Calculated properties

Compound & Space group & System & Functional & Remark & Result \\
\hline
rhombohedral MoSTe & R3m & - & PET-OMat-S (machine-learned potential) & doubtful: it includes the strain energy of another functional's geometry & formation energy -0.51 eV/atom \\
rhombohedral LaAl$_{2}$GaO$_{6}$ & R3 & at the lattice parameters of InAl$_{2}$GaO$_{6}$ & MACE-MPA-0 (machine-learned potential) & - & lowest optical phonon at the zone centre (negative if imaginary) 128.7 cm⁻¹ \\
monoclinic Si$_{2}$CO$_{6}$ & C2 & uniaxial [010] strain of +2.4%, laterally clamped & LDA & doubtful & energy relative to the unstrained cell 2.310 meV/atom \\
rhombohedral Ge$_{3}$Pb$_{3}$C$_{2}$ & R3m & - & revPBE & - & density of states within about 0.2 eV of the Fermi level 0.269 states/eV per atom \\
PdTe2 & P-3m1 & - & WC & - & density of states within about 0.2 eV of the Fermi level 0.477 states/eV per atom; mean Fermi velocity 6.895 10⁵ m/s \\
PbSnNF & - & sheet, both in-plane lattice constants changed by +1.2% & GGA-PBEsol & - & electron affinity 4.87 eV \\
monoclinic ZrPtS$_{4}$ & P2/m & +2.4% axial strain in the [010] direction & PBE+D3(BJ) & - & energy relative to the unstrained cell 5.054 meV/atom; uniaxial stress, positive in tension 3.467 GPa \\
orthorhombic tantalum(V) nitride & - & - & RPBE & - & computed smallest direct gap 1.469 eV \\
PdNiSi & P-62m & - & r²SCAN & - & computed band gap 0.00 eV \\
orthorhombic TiNiSi$_{4}$ & Amm2 & external pressure of 5 GPa & r²SCAN & doubtful: the average over energy may be far from the value at the Fermi level itself, and can even change the other way & density of states within about 0.2 eV of the Fermi level 0.511 states/eV per atom \\
cubic perovskite PbSnO3 & Pm-3m & - & r²SCAN & - & mean electron effective mass 0.27 m_e \\
orthorhombic Ag$_{3}$In$_{3}$Sn$_{2}$ & Pmm2 & external pressure of 1 GPa & GGA-PBE & - & computed band gap 0.00 eV \\
rhombohedral Pb$_{2}$SnTiO$_{6}$ & R3m & - & GGA-PBE & doubtful & mean electron effective mass 0.97 m_e \\
YScInN3 & P3m1 & - & LDA & doubtful: it includes the strain energy of another functional's geometry & formation energy -1.42 eV/atom \\
rhombohedral bismuth arsenide & R3m & - & LDA & - & volume 26.8 Å³/atom \\
tetragonal CrMoN$_{2}$ & P4/mmm & - & PET-OMat-S (machine-learned potential) & - & volume 9.5 Å³/atom \\